DFT results

clean Si(001)-(2×1) with a top layer of Ge, reaction Al (second layer) + Ge (top layer) → Al (top layer) + Ge (second layer) (direct exchange between the top two layers; the two bonded atoms swap places directly, with no adatom or vacancy to help), lateral cell area of 2.36 nm²
functional: RPBE//r²SCAN+rVV10
remark: not checked against measurements
activation energy referenced to an intermediate: 0.93 eV
barrier for the reverse reaction: 1.44 eV

monoclinic (P21/c) Hf0.5Zr0.5O2 with Gd on 3.12% of the cation sites, Sc on 3.12% of the cation sites and compensating vacancies on 1.56% of the O sites, stress-free, one quasi-random Hf15Zr15GdScO63 cell
functional: HSE06 on r²SCAN+rVV10 geometries
remark: not checked against measurements; 4f levels left out
theoretical band gap (counting any defect levels): 5.17 eV

amorphous indium zinc oxide with an atomic In:Zn ratio of 1:1, O atom (bonded to 2 In and 2 Zn at 1.89 to 2.21 Å), quenched, defect-free, sample ID 2
functional: r²SCAN with semicore states
remark: such values missed their lab check; a learned potential made the glass
¹⁷O quadrupole coupling constant (C_Q): -2.08 MHz

the gas-phase dissociation B(SiMe3)Cl2⁻ → BCl2 + SiMe3⁻
functional: ωB97M-V//ωB97X-D3(BJ)
remark: not checked against measurements
ΔE of dissociation at 0 K: 3.57 eV